Computed values

Ti₄Pd₁₅Au (space group P4/mmm, no. 123)
functional: r2SCAN meta-GGA
total magnetic moment per atom: 0.00 μ_B/atom

Sc₃TlN (space group Pm3̄m, no. 221)
functional: r2SCAN meta-GGA
enthalpy of formation: -1.21 eV/atom

AlCl₃ (space group C2/m, no. 12), (111̄)-oriented surface
functional: r²SCAN+rVV10
specific surface energy: 0.09 J m-2

alpha-AgGaO₂
functional: r2SCAN meta-GGA
κ_ph,a (300 K, r2SCAN BTE): 20.37 W/m-K
lattice thermal conductivity along the b axis at 300 K (BTE, r2SCAN): 20.37 W/m-K
c-axis phonon thermal conductivity κ_ph at T = 300 K (Boltzmann transport equation, r²SCAN meta-GGA): 28.86 W/m-K
Λ_50 at 300 K (phonon BTE, r2SCAN): 42.4 nm
direction-averaged phonon thermal conductivity of the isotopically pure crystal at 300 K from the Boltzmann transport equation with r2SCAN: 23.51 W/m-K
four-phonon scattering fraction for heat-carrying modes at 300 K from the Boltzmann transport equation with r2SCAN: 13.7 %

Mg2PbGeP4 (space group I-4)
functional: HSE06 hybrid DFT
computed energy gap: 1.59 eV

As₂TeSe₂ (space group C2/m, no. 12)
functional: strained cells' stresses (r²SCAN+rVV10)
longitudinal modulus M passed to AMSET: 50 GPa

YAl₂Ge₂ (space group P3̄m1, no. 164)
functional: r2SCAN meta-GGA
bulk modulus B_0: 78 GPa

rhombohedral DyOF
functional: r2SCAN meta-GGA
remark: 4f moments left out
total magnetic moment per atom: 0.00 μ_B/atom

Si₃As₄ (space group P4̄3m, no. 215)
functional: r²SCAN+rVV10
enthalpy of formation: -0.05 eV/atom

Li₃OBr antiperovskite, temperature: 300, mass of: Br, mass: 35.5
functional: Boltzmann equation in r²SCAN, with Br's mass set to 35.5
relative coherence contribution to the lattice thermal conductivity at 300 K (BTE, r2SCAN, one element's mass changed): 6.44 %
4-phonon to total scattering rate ratio τ_4ph⁻¹/τ_tot⁻¹ for heat-carrying modes with one element's mass rescaled (phonon BTE, r2SCAN, 300 K): 18.2 %
phonon MFP at 50% κ_L accumulation at 300 K from the r2SCAN BTE with the atomic mass of one element modified: 13.4 nm
lattice thermal conductivity along the a axis at 300 K from the Boltzmann transport equation in r2SCAN with the atomic mass of one element changed: 6.68 W/m-K
κ_L along b at 300 K (r2SCAN, phonon BTE, modified mass for one element): 6.68 W/m-K
r²SCAN Boltzmann transport lattice thermal conductivity κ_lat along c at 300 K with an artificial mass for one element: 6.68 W/m-K

TaNiAs (space group Pnma)
functional: DFT-LDA
total magnetic moment per atom: 0.00 μ_B/atom

Sc₆SbSe₄ (space group C2/m, no. 12)
functional: r2SCAN meta-GGA
total magnetic moment per atom: 0.00 μ_B/atom